Simulation summary

Q: What does PET-MAD-S 1.6 (machine-learned potential) give for Ba₄HfSnO₈ (space group Cmmm, No. 65)?
A: The bulk modulus is 112 GPa.

Task: estimate the DFT (PBEsol) result for Cu₃Al (space group I4/mmm, No. 139).
Answer: bulk modulus 151 GPa

Task: estimate the SevenNet-l3i5 (machine-learned potential) result for Mn₄BC (space group I422, No. 97).
Answer: bulk modulus 217 GPa

Q: What does HSE12s give for Pd2AuIn3 (space group P-3m1)?
A: The bulk modulus is 107 GPa.

Task: estimate the MACE-MPA-0 (machine-learned potential) result for TiCuB (space group Cmcm, No. 63).
Answer: bulk modulus 168 GPa

Task: estimate the r2SCAN meta-GGA result for Ba₂P (space group Pnnm, No. 58).
Answer: bulk modulus 24 GPa

Task: estimate the PET-OMAD-S (machine-learned potential) result for InAlSe₂ (space group Cc, No. 9).
Answer: bulk modulus 24 GPa

Task: estimate the MACE-MPA-0 (machine-learned potential) result for SrOs2O6 (space group P-31m).
Answer: bulk modulus 83 GPa